First-principles data

Crystal	Symmetry	Case	Functional	Remark	Result
InRuAs	P6̄2m	-	SCAN	doubtful: it includes the strain energy of another functional's geometry	heat of formation 0.16 eV/atom
Ta₂Nb₃WC₆	P3m1	-	MACE-MPA-0 (machine-learned potential)	-	atomic volume 11.2 Å³/atom
V₅Ge	Cmmm	at 10 GPa	r²SCAN+D3(BJ)-ATM	-	electronic DOS in a window of about ±0.2 eV centered on the Fermi energy 0.782 states/eV per atom
Rb₂SrOsO₆	Fm3̄m	on the lattice of K2SrOsO6	GGA-PBEsol	-	wavenumber of the lowest-lying optical phonon at the Brillouin zone centre (negative if imaginary) 64.08 1/cm
IrRhZnSi	F-43m	-	PET-MAD-S 1.6 (machine-learned potential)	-	atomic volume 12.9 Å³/atom
ZnCdAl₂Ga₂O₈	C2/m	-	MACE-MPA-0 (machine-learned potential)	-	atomic volume 10.8 Å³/atom
NaAuF₂	R3̄m	-	GGA-PBEsol	-	crystal density 7.203 g/cm3; average nearest-neighbor distance 2.076 angstrom; mean bond length at the Au site for 2-fold coordination 2.022 angstrom
PdPtNi₂	P4/mmm	-	HSE	without LO-TO splitting	highest phonon wavenumber at q = 0 (without LO–TO splitting) 238 1/cm